## Ni3O4 spinel, under +1.2% shear between [001] and [110]
CHGNet 0.3.0 (machine-learned potential) results
E_strain: 0.111 meV/atom
shear stress: 0.372 GPa

## NiAg3 [P4/mmm], -1.5% uniaxial strain along [110]
MACE-MPA-0 (machine-learned potential) results
E_strain: 0.644 meV/atom
uniaxial stress σ (positive in tension): -0.824 GPa

## Ca2SnTeO6 [C2/m], +0.5% biaxial strain in the (001) plane
SevenNet-l3i5 (machine-learned potential) results
E_strain: 0.404 meV/atom
average in-plane stress (σ_xx + σ_yy)/2 (tensile > 0): 0.940 GPa

## ZrTi3O8 [C2/m], ε_biax = +2% in the (001) plane, all other strains zero
PET-MAD-S 1.6 (machine-learned potential) results
E_strain: 13.77 meV/atom
average in-plane stress (σ_xx + σ_yy)/2 (tensile > 0): 9.735 GPa

## Zn5C2Te [P-62m], under biaxial strain of -1% in the (0001) plane
MACE-MPA-0+D3(BJ) (machine-learned potential) results
E_strain: 1.256 meV/atom
average in-plane stress (σ_xx + σ_yy)/2 (tensile > 0): -1.173 GPa

## Cs2TlBiBr6 [Fm-3m], under biaxial strain of -1.6% in the (001) plane
PET-OMAD-S+D3(BJ) (machine-learned potential) results
E_strain: 3.536 meV/atom
average in-plane stress (σ_xx + σ_yy)/2 (tensile > 0): -0.960 GPa

## MgZnO2 [Pmn21], [010] axis strained uniaxially by -1%
PBE results
E_strain: 0.501 meV/atom
uniaxial stress σ (positive in tension): -1.203 GPa

## CoPtCu [P3m1], under biaxial strain of -1.6% in the (0001) plane
MACE-MPA-0 (machine-learned potential) results
E_strain: 8.542 meV/atom
average in-plane stress (σ_xx + σ_yy)/2 (tensile > 0): -6.717 GPa